Simulation summary

interstitial B at the Σ3 (111)[1-10] symmetric tilt grain boundary in bcc W, one B atom per 0.17 nm² of boundary, pulled along its normal at 0 K with the lateral lattice held, 30-site bicrystal 4.5 Å across at its narrowest with boundaries 14 Å apart; r²SCAN (remark: not checked against measurements; too small to tell from the scatter between runs); change in the ideal tensile strength from the clean boundary's -3.8 %